Computed values

ScHfAl4 (F-43m)
functional: GGA-PBEsol
Poisson's ratio (Hill average): 0.175
longitudinal speed of sound in a polycrystal: 6.584 km/s
transverse speed of sound in a polycrystal: 4.131 km/s
elastic Debye temperature: 523.7 K

Co3RhAl4 (Im-3m)
functional: r²SCAN
Poisson's ratio (Hill average): 0.233
longitudinal speed of sound in a polycrystal: 7.429 km/s
transverse speed of sound in a polycrystal: 4.381 km/s
elastic Debye temperature: 634.8 K